Computed values

MACE-MPA-0+D3(BJ) (machine-learned potential) predicts that InAlGa2O6 [#146] has a bulk modulus B of 197 GPa.
GGA-PBEsol gives rock-salt TiN [Fm-3m] an electronic DOS in a window of about ±0.2 eV centered on the Fermi energy of 0.404 states/eV per atom and an average Fermi velocity of 7.327 10⁵ m/s.
GGA-PBE predicts that InAl3P2Sb2 [#25] has a longitudinal wave velocity of the polycrystalline aggregate of 5.098 km/s, a speed of sound (shear waves, polycrystal) of 2.886 km/s and a Debye temperature (elastic) of 320.4 K.
GGA-PBEsol predicts that a (001) film of CoFe (about 8 Å thick ({110} on the underlying cubic axes), with Cu for the outermost Fe) has a WF of 4.9 eV.
GGA-PBEsol predicts that the La(Y) defect in yttrium oxide (Y2O3) [#167] (1 in 12) has a substitutional energy of 0.6 eV.
DFT-LDA predicts that a two-dimensional structure of ordered W0.5Mo0.5O3 [#6] (1 layer) (remark: doubtful) has a VBM depth below vacuum of 8.5 eV.
PET-MAD-S 1.6 (machine-learned potential) predicts that the Cu(Cd) defect (next to 1 S and 3 Se) in Cd2Zn4S5Se [#156] (1 in 6) has a substitutional energy of 1.0 eV.
r2SCAN+rVV10 gives the Ga(As)^0 defect (site 2 of 2) in Al3Ga3As4Bi2 [#8] (48-atom cell) (remark: doubtful) a total spin moment m_s of the cell of 0.250 Bohr magnetons and a largest on-site spin moment of 0.025 Bohr magnetons.
GGA-PBE predicts that a (110) thin film of iron rhodium (FeRh) (about 11 Å thick, with In for the outermost Fe) has a calculated energy band gap of 0.0 eV.
GGA-PBE gives the Sn(Ni) defect in pyrite-type nickel disulfide [#205] (1 in 8) (remark: doubtful: it includes the strain energy of another functional's geometry) a substitutional energy of 1.2 eV.
r²SCAN gives a (110) thin film of HfCd (about 9 Å thick ({100} on the underlying cubic axes)) a WF of 3.8 eV.
r²SCAN predicts that a (10-11) film of CaZn2Sb2 (about 14 Å thick, with Mg for the outermost Zn) has a calculated minimum vertical band gap of 0.778 eV.
LDA (VWN) gives TaW6 [#139] an electronic DOS in a window of about ±0.4 eV centered on the Fermi energy of 0.422 states/eV per atom.
PBE+D3(BJ) gives Hg substituting for In (next to 1 In and 3 Se) in In2SeS [P-6m2] (25% Hg) (remark: doubtful) a doped-site bond distance d_avg, averaged over the 4 nearest neighbours of 2.665 Å.
MACE-MPA-0 (machine-learned potential) predicts that diamond-cubic germanium (001) (14.4 Å film, hydrogen-capped) has a γ (relative to bulk and molecular H2) of 0.564 J m⁻².
GGA-PBEsol predicts that the Al(Ge) defect in Ta2W2GeSi7 [#8] (1 in 4) has a substitutional energy of 0.1 eV.
rev-vdW-DF2 predicts that the Sb(Te) defect (next to 3 Sc) in Sc2Ge2Te5 [#164] (1 in 20) has a substitutional energy of 1.9 eV.
HSE06@PBE gives GeC5Si2 (010) [#8] (6.0 Å film) a calculated minimum vertical band gap of 1.283 eV.
GGA-PBE predicts that a (111)-oriented surface of cubic potassium hexabromoplatinate(IV) (18.3 Å film) has a VBM depth below vacuum of 6.2 eV.
PET-OMat-S+D3(BJ) (machine-learned potential) predicts that a two-dimensional structure of ordered MoS1.5Se0.5 [#6] (1 layer) has an energy of cleavage of 0.5 J m⁻².
GGA-PBEsol predicts that SrFeCO2 [P4/mmm] has a formation energy of -0.9 eV per atom.
MACE-MPA-0 (machine-learned potential) gives the In(Zn)^0 defect in ZnIn2GeO6 [#148] (40-atom cell, from the pure elements) a formation energy of -0.1 eV.
PBE+D3(BJ) gives the (11-20) surface of CaCdAsBr [P-6m2] (4.8 Å film) a surface energy of 0.2 J m⁻².
GGA-PBEsol gives ordered Ta0.5Nb0.5P [#25] a cell volume per atom of 16 Å³/atom.